Calculated properties

* SiO2 on Si3N4, added Se atom (bonded to 3 Si at 2.41 to 2.50 Å; 3.7 Å into the amorphous Si3N4 from the interface) at an N dangling bond (backed by two Si) with Se in place of the N (charge -2; 3.7 Å into the amorphous Si3N4 from the interface) in a stack: HSE06 ΔSCF (remark: atoms' shifts narrowly missed their lab check; one small model of the interface; atoms move off their sites) offset of the Se 3d binding energy, referenced to the amorphous Si$_{3}$N$_{4}$ VBM, from the vacuum-referenced value for H$_{2}$Se vapor -11.64 eV